DFT results

Crystal	Symmetry	System	Method	Remark	Result
Na₂Ba₂UO₂S₄	P1̄, No. 2	+3% (001) biaxial strain	r2SCAN	-	a-axis lattice constant 6.580 Å; b lattice parameter 6.943 Å; cell parameter along the c axis 6.669 Å; volumetric mass density 4.480 g/cm3; average nearest-neighbor distance 2.452 Å; d_min(Na–first shell) 2.497 Å
MgPb₃Sn₂Se₆	P3m1, No. 156	uniaxially strained by +2% along [112̄0]	r2SCAN	-	a-axis lattice constant 4.246 Å; cell parameter along the c axis 20.84 Å; volumetric mass density 6.839 g/cm3; average nearest-neighbor distance 2.967 Å; d_min(Se–first shell) 2.800 Å; maximum first-shell bond length around selenium 3.106 Å
FePd	Pmma	-	PBEsol	-	a-axis lattice constant 4.311 Å; b lattice parameter 2.665 Å; cell parameter along the c axis 4.589 Å; volumetric mass density 10.22 g/cm3; average nearest-neighbor distance 2.612 Å
Pb₂Hg₂SSe₃	Cm, No. 8	-	PBEsol	doubtful	a-axis lattice constant 14.10 Å